First-principles data

Compound & Case & Theory & Remark & Result \\
\hline
a free-standing (100) film of 6 cation layers cut from polar orthorhombic (Pca21) Hf0.5Zr0.5O2 & polar axis c, Hf and Zr in alternate planes, with 1 × (O replaced by 2 Cl) on each face per 26 Å² cell & LDA on r2SCAN+rVV10 geometries & not checked against measurements & specific surface energy (mean of both faces, relative to the crystal and free HCl and H2O at 0 K) 1.1 J/m2; excess energy over the bulk monoclinic (P21/c) polymorph and free HCl and H2O molecules at 0 K 322.2 meV per cation; energy of the parent bulk crystal relative to the bulk monoclinic (P21/c) phase 43.3 meV per cation; ΔE_rxn per O exchanged for 2 Cl (clean-slab reference, HCl consumed, H2O formed, negative if favored) -1.227 eV; vacuum-level shift on going from the negatively to the positively polarised face -0.28 eV \\
a free-standing (100) film of 8 cation layers cut from tetragonal (P42/nmc) ZrO2 & indexed on a 3.6 × 3.6 × 5.2 Å cell, with 1 × (3 O replaced by 2 N) on each face per 37 Å² cell & one-shot HSE06 on r2SCAN+rVV10 orbitals and geometries & not checked against measurements; it may have no barrier to the lower form; only metastable & specific surface energy (mean of both faces, relative to the crystal and free NH3 and H2O at 0 K) 3.1 J/m2; excess energy over the bulk monoclinic (P21/c) polymorph and free NH3 and H2O molecules at 0 K 1007.1 meV per cation \\
freestanding (101)-oriented monoclinic HfO2 (P21/c) thin film with a thickness of 8 cation layers & no adsorbates & PBEsol in Quantum ESPRESSO on r2SCAN+rVV10 geometries & not checked against measurements & specific surface energy (mean of both faces) 1.7 J/m2 \\